Q: What does r²SCAN give for CuAu9In2 (space group P4/mmm)?
A: The absorption of a small sphere in water (400 to 700 nm) is 25 μm²/μm³ and the absorption of a small sphere in water (700 to 1350 nm) is 1.9 μm²/μm³.

Task: estimate the r²SCAN result for Pd3Pb2As (space group Cmc21).
Answer: width of hyperbolic range 0.00 eV and mean interband ε2 from 800 to 2500 nm 56

Q: What does r2SCAN+U give for B2 Fe1 Ge1 O6 (space group P-1)?
A: The mean Bader basin volume (Fe) is 9.5 Å³, the mean Bader basin volume (Ge) is 6.0 Å³, the mean Bader basin volume (B) is 1.4 Å³ and the mean Bader basin volume (O) is 11.9 Å³.

Task: estimate the r²SCAN result for Ca1 Ge1 H2 O4 (space group Cc).
Answer: energy above hull 0.0 meV/atom, cohesive energy 4.73 eV/atom and density 3.55 g/cm³

Task: estimate the r²SCAN result for tin tantalum sulfide (SnTa3S6) (space group P6_3/mcm).
Answer: bulk modulus 70 GPa

Q: What does r²SCAN give for Br1 H2 I1 O2 Sr2 (space group Cm)?
A: The hole mass (along b) is 0.52 m_e and the hole mass (at 4° from a) is 15 m_e.

Task: estimate the r²SCAN result for the V-Cr-Co-Ga compound VCrCoGa (space group F-43m).
Answer: plasma frequency 2.86 eV, rms Fermi velocity 1.84 ×10⁵ m/s, resistivity times mean free path 13.2 ×10⁻¹⁶ Ω m² and spin polarisation of current -92 %

Q: What does r2SCAN+rVV10 give for cesium chromium sulfide (Cs4Cr2S5) (space group P-1)?
A: The energy above hull is 5 meV/atom, the cohesive energy is 3.60 eV/atom and the density is 3.79 g/cm³.